Relaxed structures from a DFT study of Si on Ga's site at the Ga core of the 30° Shockley partial in GaP (F-43m)

They can include metastable forms and reference structures, such as a clean host or a free molecule. Learned potentials proposed many of the starting structures, and made any amorphous part.

The defect in the dipole's cell (Ga287P288Si, charge +1), relaxed in r2SCAN:
576
Lattice="20.6184 -18.908 0.9328 19.5518 18.908 -0.8187 0 0 15.4207" pbc="T T T"
P 12.015 9.045 -0.344
Ga 27.62 9.827 -0.274
P 16.532 5.897 -0.175
Ga 25.435 6.675 -0.194
P 18.738 9.034 -0.156
P 25.41 9.03 -0.2
Ga 14.258 9.827 -0.226
P 14.282 12.198 -0.203
P 21.069 2.742 -0.067
Ga 16.597 3.54 -0.11
Ga 23.282 3.532 -0.091
P 23.22 5.889 -0.144
Ga 18.764 6.675 -0.143
Ga 20.966 9.815 -0.15
P 20.968 12.175 -0.116
Ga 16.527 12.972 -0.127
Ga 23.189 12.958 -0.143
P 23.21 15.318 -0.07
Ga 21.18 0.384 0.045
P 16.587 15.334 -0.044
Ga 18.831 16.134 -0.018
P 12.472 -0.443 0.141
Ga 14.627 0.396 0.053
Ga 25.832 -2.746 0.232
Ga 12.494 -2.809 0.278
P 28.17 -6.669 0.389
P 30.435 -3.448 0.393
Ga 10.316 -6.06 0.452
Ga 30.409 -5.842 0.481
P 10.347 -3.746 0.458
P 8.07 -6.741 0.572
Ga 5.863 -2.792 0.69
Ga 32.701 -2.702 0.832
P 5.905 -0.414 0.825
Ga 3.756 0.423 0.931
P 39.627 -0.405 1.057
Ga 37.422 0.399 1.117
P 32.868 -0.358 1.247
P 4.058 2.772 1.158
Ga 6.329 3.542 1.221
P 6.384 5.904 1.32
Ga 33.165 3.615 1.453
P 33.202 5.959 1.482
Ga 8.639 6.661 1.5
P 9.213 -0.603 1.618
P 10.985 2.696 1.626
P 30.959 2.88 1.619
Ga 28.762 6.716 1.607
P 28.747 9.064 1.627
Ga 10.893 9.857 1.559
Ga 13.213 3.53 1.733
P 13.161 5.892 1.659
P 26.56 5.9 1.721
Ga 15.399 6.68 1.737
P 15.383 9.044 1.715
Ga 24.299 9.812 1.737
P 17.723 2.747 1.841
P 24.406 2.746 1.837
Ga 19.946 3.531 1.85
Ga 26.61 3.542 1.782
P 19.883 5.889 1.792
Ga 22.106 6.672 1.784
P 22.079 9.03 1.774
Ga 17.62 9.822 1.769
P 17.634 12.185 1.803
P 24.294 12.168 1.767
Ga 19.866 12.97 1.822
P 28.897 -0.393 1.883
Ga 24.545 0.389 1.932
P 19.914 15.332 1.903
Ga 22.142 16.13 1.885
P 15.652 -0.4 2.034
P 22.332 -0.404 1.968
Ga 11.305 0.373 1.995
Ga 17.863 0.392 1.992
P 18.008 -16.142 2.124
Ga 20.234 -15.343 2.091
P 20.237 -3.543 2.107
Ga 15.779 -2.759 2.133
Ga 22.46 -2.76 2.109
P 20.296 -12.983 2.166
Ga 15.867 -12.177 2.225
Ga 22.528 -12.197 2.176
P 15.869 -9.824 2.246
P 22.55 -9.835 2.203
Ga 24.786 -9.054 2.247
Ga 18.091 -9.042 2.204
P 18.069 -6.684 2.188
P 24.779 -6.69 2.22
Ga 20.293 -5.902 2.172
P 13.573 -3.563 2.223
P 26.975 -3.538 2.199
Ga 29.204 -2.716 2.242
Ga 13.613 -5.922 2.264
Ga 27.014 -5.901 2.29
Ga 9.19 -2.892 2.309
Ga 30.944 0.625 2.257
P 29.279 -9.865 2.392
Ga 11.42 -9.077 2.372
P 11.405 -6.728 2.399
P 31.534 -6.667 2.443
Ga 6.957 -5.963 2.513
P 6.974 -3.611 2.564
Ga 7.212 0.389 2.632
Ga 33.785 -5.913 2.653
P 33.84 -3.549 2.739
Ga 36.105 -2.778 2.829
P 2.723 -0.408 2.862
Ga 0.524 0.404 2.918
P 36.335 -0.418 3.034
Ga 34.148 0.367 3.142
P 7.498 2.709 3.136
P 34.249 2.756 3.331
Ga 32.097 6.727 3.429
Ga 9.779 3.444 3.479
P 9.774 5.834 3.459
P 29.861 6.018 3.54
P 12.014 9.043 3.512
Ga 29.883 3.698 3.554
Ga 12.012 6.662 3.561
Ga 14.256 9.827 3.633
Ga 27.635 9.826 3.576
P 14.35 2.742 3.703
P 27.727 2.756 3.697
Ga 16.587 3.53 3.748
P 16.526 5.891 3.681
P 23.23 5.89 3.708
Ga 18.759 6.673 3.712
Ga 25.446 6.682 3.656
P 18.739 9.034 3.698
P 25.418 9.038 3.653
Ga 20.968 9.819 3.705
P 14.277 12.196 3.66
P 20.978 12.181 3.737
Ga 16.52 12.97 3.735
Ga 23.203 12.969 3.711
Ga 27.798 0.375 3.824
P 21.076 2.744 3.785
Ga 23.288 3.531 3.761
P 16.573 15.333 3.826
P 23.255 15.334 3.781
Ga 18.813 16.13 3.845
P 19.009 -0.401 3.91
P 25.607 -0.407 3.902
Ga 14.475 0.391 3.932
Ga 21.217 0.388 3.889
P 21.33 -16.138 4.013
Ga 23.57 -15.341 4.024
Ga 19.117 -2.758 4.026
P 12.232 -0.419 4.04
Ga 16.905 -15.344 4.069
P 16.963 -12.981 4.135
P 23.64 -12.981 4.107
Ga 19.186 -12.193 4.102
P 19.2 -9.832 4.129
Ga 21.428 -9.049 4.127
P 21.412 -6.688 4.109
Ga 16.956 -5.905 4.117
Ga 23.643 -5.91 4.133
P 23.588 -3.551 4.06
P 16.903 -3.548 4.057
Ga 12.441 -2.773 4.138
Ga 25.815 -2.758 4.092
Ga 25.883 -12.202 4.17
P 25.915 -9.834 4.188
Ga 14.761 -9.048 4.186
P 14.74 -6.695 4.176
P 28.171 -6.669 4.243
P 30.441 -3.447 4.238
P 12.548 -9.842 4.269
Ga 28.159 -9.049 4.293
Ga 10.261 -5.904 4.315
Ga 30.411 -5.838 4.333
P 10.222 -3.513 4.328
P 8.064 -6.726 4.426
Ga 5.934 -2.792 4.538
P 6.181 -0.424 4.634
Ga 32.729 -2.735 4.671
Ga 31.007 0.623 4.734
Ga 3.934 0.396 4.752
P 39.574 -0.408 4.937
Ga 37.376 0.4 5.009
P 4.088 2.758 5.002
P 33.054 -0.413 5.085
Ga 6.346 3.53 5.061
P 6.394 5.897 5.164
Ga 33.185 3.615 5.278
P 33.21 5.96 5.335
Ga 8.643 6.66 5.348
P 30.991 2.869 5.429
Ga 10.893 9.858 5.413
P 10.942 2.672 5.505
P 13.149 5.875 5.518
Ga 28.754 6.734 5.493
P 28.744 9.076 5.497
Ga 13.193 3.506 5.598
Ga 26.602 3.546 5.61
P 19.885 5.888 5.645
P 26.555 5.905 5.579
Ga 15.392 6.669 5.594
Ga 22.108 6.67 5.635
P 15.381 9.034 5.57
P 22.078 9.027 5.627
Ga 17.619 9.816 5.623
Ga 24.298 9.807 5.591
P 24.289 12.162 5.626
P 29.063 -0.344 5.726
P 17.729 2.747 5.691
P 24.399 2.746 5.695
Ga 19.951 3.53 5.701
P 17.638 12.178 5.656
Ga 19.869 12.968 5.673
P 19.923 15.33 5.749
Ga 22.15 16.135 5.726
P 15.674 -0.405 5.83
P 22.306 -0.406 5.845
Ga 17.879 0.392 5.811
Ga 24.507 0.388 5.817
P 17.996 -16.14 5.983
Ga 20.224 -15.341 5.95
P 20.292 -12.98 6.022
Ga 22.524 -12.19 6.033
P 18.067 -6.684 6.049
Ga 20.29 -5.903 6.031
P 13.577 -3.566 6.045
P 20.231 -3.545 5.969
P 26.994 -3.522 6.05
Ga 15.781 -2.762 5.973
Ga 22.453 -2.763 5.968
Ga 11.175 0.363 6.045
Ga 15.872 -12.175 6.077
P 15.871 -9.822 6.106
P 22.55 -9.829 6.059
Ga 18.092 -9.041 6.062
Ga 24.788 -9.048 6.104
P 24.785 -6.683 6.075
Ga 13.618 -5.924 6.104
Ga 27.023 -5.89 6.142
Ga 29.228 -2.682 6.083
P 29.28 -9.867 6.245
Ga 11.42 -9.077 6.195
P 11.408 -6.73 6.192
P 31.53 -6.667 6.299
Ga 6.952 -5.976 6.378
Ga 9.158 -2.89 6.377
Ga 33.78 -5.911 6.518
P 6.95 -3.628 6.456
P 33.824 -3.545 6.616
Ga 36.086 -2.767 6.696
P 2.759 -0.402 6.655
Ga 0.555 0.404 6.73
Ga 7.08 0.407 6.686
P 36.257 -0.401 6.935
P 7.46 2.736 7.013
P 9.155 -0.597 7.063
Ga 34.051 0.429 7.055
P 34.236 2.79 7.194
Ga 9.755 3.463 7.348
P 9.765 5.847 7.317
Ga 32.091 6.731 7.277
Ga 29.889 3.588 7.38
P 29.878 5.945 7.39
Ga 12.009 6.665 7.417
P 12.015 9.044 7.365
Ga 27.621 9.826 7.436
P 27.707 2.776 7.542
P 16.533 5.897 7.535
Ga 25.436 6.675 7.512
P 25.41 9.03 7.51
Ga 14.259 9.824 7.488
P 14.284 12.192 7.514
Ga 27.881 0.427 7.613
P 14.373 2.741 7.555
P 21.069 2.742 7.643
Ga 16.597 3.54 7.599
Ga 23.282 3.531 7.616
P 23.221 5.888 7.565
Ga 18.764 6.674 7.566
P 18.739 9.033 7.554
Ga 20.966 9.815 7.559
P 20.969 12.175 7.594
Ga 16.528 12.969 7.585
Ga 23.19 12.958 7.567
P 23.211 15.318 7.639
P 25.674 -0.395 7.733
P 16.59 15.332 7.67
Ga 18.833 16.132 7.695
P 18.968 -0.4 7.774
Ga 14.628 0.396 7.763
Ga 21.182 0.384 7.755
P 21.34 -16.139 7.859
Ga 16.907 -15.34 7.93
Ga 23.58 -15.344 7.868
P 16.886 -3.543 7.915
P 23.597 -3.544 7.913
Ga 19.103 -2.757 7.883
Ga 25.825 -2.75 7.937
P 12.472 -0.443 7.851
P 16.963 -12.979 7.992
P 23.644 -12.983 7.954
Ga 19.187 -12.192 7.959
Ga 25.889 -12.211 8.019
P 19.203 -9.831 7.985
P 25.916 -9.841 8.041
Ga 14.75 -9.046 8.041
Ga 21.431 -9.047 7.984
P 14.725 -6.689 8.034
P 21.417 -6.686 7.964
Ga 16.944 -5.902 7.974
Ga 23.648 -5.905 7.987
Ga 12.494 -2.809 7.989
P 12.528 -9.823 8.124
Ga 28.158 -9.054 8.147
P 28.167 -6.673 8.098
P 30.422 -3.452 8.095
Ga 10.316 -6.06 8.163
Ga 30.405 -5.843 8.189
P 10.347 -3.745 8.168
P 8.071 -6.741 8.283
Ga 5.864 -2.793 8.399
Ga 32.686 -2.714 8.536
P 5.905 -0.415 8.535
Ga 3.757 0.423 8.642
P 39.632 -0.407 8.778
Ga 37.429 0.397 8.837
P 4.059 2.772 8.868
Ga 6.329 3.541 8.931
P 32.857 -0.36 8.96
P 6.384 5.904 9.031
Ga 33.175 3.615 9.149
P 33.203 5.958 9.187
Ga 8.639 6.66 9.211
P 9.214 -0.603 9.327
P 10.985 2.696 9.336
P 30.961 2.89 9.33
Ga 28.758 6.725 9.322
P 28.745 9.07 9.345
Ga 10.894 9.854 9.268
Ga 13.213 3.53 9.443
P 13.161 5.892 9.369
P 26.557 5.907 9.433
Ga 15.4 6.677 9.449
P 15.385 9.04 9.427
Ga 24.299 9.812 9.447
P 24.402 2.748 9.548
Ga 26.602 3.55 9.476
P 19.883 5.889 9.502
Ga 22.106 6.672 9.493
P 22.079 9.03 9.484
Ga 17.622 9.819 9.479
P 17.637 12.182 9.514
P 24.295 12.168 9.477
Ga 19.868 12.968 9.532
P 28.889 -0.396 9.6
Ga 24.537 0.391 9.645
P 17.723 2.747 9.551
Ga 19.946 3.531 9.559
P 19.918 15.33 9.614
Ga 22.145 16.129 9.596
P 15.651 -0.4 9.744
P 22.328 -0.403 9.685
Ga 11.305 0.373 9.705
Ga 17.862 0.392 9.702
P 18.013 -16.143 9.832
Ga 20.238 -15.343 9.801
P 20.236 -3.543 9.819
Ga 15.779 -2.759 9.844
Ga 22.459 -2.76 9.82
P 20.297 -12.983 9.876
Ga 15.869 -12.178 9.932
Ga 22.529 -12.197 9.887
P 22.55 -9.835 9.914
Ga 18.091 -9.042 9.914
P 18.069 -6.685 9.899
P 24.778 -6.691 9.931
Ga 20.293 -5.902 9.883
P 13.573 -3.562 9.934
P 26.97 -3.54 9.907
Ga 29.199 -2.723 9.944
Ga 30.928 0.634 9.934
P 15.869 -9.824 9.956
Ga 24.786 -9.054 9.957
Ga 13.613 -5.921 9.975
Ga 27.014 -5.904 9.998
Ga 9.19 -2.891 10.02
P 29.279 -9.866 10.103
Ga 11.419 -9.075 10.083
P 11.405 -6.726 10.111
P 31.534 -6.671 10.15
Ga 6.957 -5.963 10.223
P 6.975 -3.611 10.274
Ga 7.213 0.389 10.342
Ga 33.784 -5.913 10.365
P 33.836 -3.542 10.448
Ga 36.106 -2.782 10.539
P 2.729 -0.409 10.574
Ga 0.532 0.404 10.632
P 36.32 -0.42 10.756
Ga 34.138 0.379 10.836
P 7.499 2.709 10.846
P 34.262 2.759 11.029
Ga 32.1 6.725 11.134
Ga 9.779 3.443 11.189
Ga 29.868 3.7 11.243
P 9.774 5.834 11.17
P 12.015 9.042 11.223
P 29.862 6.016 11.257
Ga 12.013 6.661 11.272
Ga 14.257 9.826 11.343
Ga 27.632 9.832 11.289
P 14.349 2.741 11.413
P 27.715 2.771 11.402
P 16.527 5.89 11.392
P 23.227 5.892 11.419
Ga 18.76 6.672 11.423
Ga 25.441 6.685 11.366
P 18.74 9.033 11.409
P 25.416 9.041 11.364
Ga 20.968 9.818 11.415
P 14.279 12.197 11.37
P 20.98 12.18 11.448
Ga 16.523 12.968 11.444
Ga 23.205 12.969 11.421
Ga 27.787 0.4 11.512
P 21.073 2.744 11.496
Ga 16.587 3.529 11.459
Ga 23.284 3.534 11.47
P 16.576 15.331 11.534
P 23.256 15.333 11.492
P 19.005 -0.402 11.621
P 25.61 -0.404 11.619
Ga 14.474 0.391 11.642
Ga 21.211 0.388 11.602
Ga 18.816 16.129 11.554
P 21.333 -16.138 11.724
Ga 23.573 -15.34 11.735
Ga 19.115 -2.759 11.737
Ga 16.922 -15.341 11.776
P 16.964 -12.981 11.844
P 23.641 -12.98 11.818
Ga 19.189 -12.192 11.812
P 19.201 -9.831 11.839
Ga 21.43 -9.047 11.838
P 21.414 -6.687 11.82
Ga 16.955 -5.906 11.828
Ga 23.646 -5.907 11.844
P 16.902 -3.549 11.768
P 23.592 -3.547 11.772
Ga 12.44 -2.772 11.849
Ga 25.82 -2.756 11.802
P 12.231 -0.418 11.75
Ga 25.884 -12.201 11.881
P 25.916 -9.833 11.898
Ga 14.761 -9.05 11.896
P 14.739 -6.697 11.887
P 30.435 -3.46 11.939
P 12.547 -9.844 11.979
Ga 28.159 -9.05 12.004
P 28.171 -6.669 11.952
Ga 10.261 -5.902 12.027
Ga 30.414 -5.855 12.042
P 10.222 -3.512 12.038
P 8.062 -6.722 12.138
Ga 5.936 -2.791 12.249
P 6.185 -0.424 12.345
Ga 32.702 -2.742 12.37
Si 30.993 0.647 12.444
Ga 3.938 0.396 12.463
P 39.573 -0.408 12.646
Ga 37.378 0.405 12.718
P 4.089 2.759 12.713
P 32.97 -0.366 12.796
Ga 6.347 3.53 12.772
P 6.395 5.898 12.874
Ga 33.209 3.596 12.978
P 33.199 5.942 13.043
P 30.992 2.818 13.114
Ga 8.644 6.66 13.059
Ga 10.895 9.857 13.124
P 10.942 2.672 13.216
P 13.149 5.875 13.229
Ga 28.75 6.737 13.204
P 28.743 9.077 13.207
Ga 13.193 3.506 13.308
Ga 26.593 3.553 13.322
P 26.552 5.909 13.289
Ga 15.392 6.668 13.304
Ga 22.106 6.671 13.346
P 15.382 9.034 13.28
P 22.077 9.028 13.339
Ga 17.62 9.815 13.333
Ga 24.297 9.808 13.303
P 24.289 12.163 13.338
P 29.118 -0.312 13.396
P 17.728 2.747 13.403
P 24.394 2.748 13.405
Ga 19.949 3.531 13.413
P 19.884 5.888 13.356
P 17.639 12.178 13.366
Ga 19.87 12.967 13.383
Ga 22.151 16.135 13.436
P 15.672 -0.405 13.541
Ga 17.876 0.392 13.523
Ga 24.502 0.392 13.53
P 19.924 15.33 13.459
P 22.304 -0.406 13.555
P 18 -16.137 13.695
Ga 20.229 -15.338 13.661
P 20.294 -12.978 13.733
Ga 22.527 -12.187 13.744
Ga 20.289 -5.905 13.742
P 20.232 -3.546 13.679
Ga 15.78 -2.763 13.683
Ga 22.454 -2.763 13.68
Ga 15.867 -12.186 13.787
P 15.866 -9.83 13.816
P 22.555 -9.824 13.769
Ga 18.089 -9.046 13.773
Ga 24.793 -9.041 13.814
P 18.065 -6.687 13.759
P 24.795 -6.672 13.786
Ga 13.617 -5.925 13.814
P 13.576 -3.567 13.755
P 27.013 -3.497 13.761
Ga 29.265 -2.69 13.8
Ga 11.175 0.364 13.755
Ga 11.419 -9.078 13.906
P 11.408 -6.731 13.902
Ga 27.036 -5.877 13.854
P 29.281 -9.865 13.955
P 31.532 -6.667 14.01
Ga 6.951 -5.974 14.09
Ga 9.158 -2.889 14.088
Ga 33.779 -5.902 14.22
P 6.95 -3.627 14.168
P 33.82 -3.527 14.315
Ga 36.088 -2.765 14.4
P 2.761 -0.402 14.363
Ga 0.557 0.405 14.438
Ga 7.081 0.408 14.397
P 36.238 -0.397 14.626
P 7.461 2.737 14.724
P 9.155 -0.597 14.774
Ga 34.036 0.444 14.788
P 34.234 2.798 14.912
P 9.766 5.847 15.028
Ga 32.092 6.725 14.992
Ga 9.756 3.464 15.059
Ga 29.888 3.57 15.111
P 29.882 5.929 15.084
Ga 12.009 6.666 15.127
P 27.704 2.777 15.249
Ga 27.899 0.437 15.342
P 14.373 2.741 15.266
P 25.687 -0.392 15.428
P 18.967 -0.4 15.484
P 21.341 -16.138 15.57
Ga 16.91 -15.337 15.642
Ga 23.581 -15.343 15.578
P 16.885 -3.544 15.625
P 23.603 -3.541 15.622
Ga 19.102 -2.757 15.593
P 16.962 -12.978 15.704
P 23.645 -12.982 15.664
Ga 19.187 -12.191 15.669
Ga 25.89 -12.209 15.729
P 19.204 -9.83 15.695
Ga 21.432 -9.045 15.694
P 14.724 -6.692 15.744
P 21.42 -6.685 15.674
Ga 16.943 -5.904 15.684
Ga 23.651 -5.902 15.698
P 12.527 -9.829 15.833
P 25.918 -9.838 15.751
Ga 14.749 -9.049 15.752
Ga 28.16 -9.052 15.857
